crystal; space group; method; free-carrier plasma frequency [eV]; vF,rms [×10⁵ m/s]; product of electrical resistivity ρ and carrier mean free path λ [×10⁻¹⁶ Ω m²]; ωp,min [eV]; plasma frequency along the direction where it is highest [eV]; ρλ along the most favorable axis [×10⁻¹⁶ Ω m²]
UVN2; #62; r2SCAN; 0.94; 1.16; 69.1; 0.80; 1.07; 57.0
Sc6BiP4; #63; r2SCAN; 2.23; 3.33; 35.2; 1.18; 2.68; 24.2
Ag5Se2S; #44; r2SCAN; 2.66; 3.49; 25.6; 2.53; 2.91; 22.1
ordered CaMg0.5Zn1.5Si2; #115; r2SCAN; 4.71; 9.18; 23.1; 1.62; 5.65; 16.5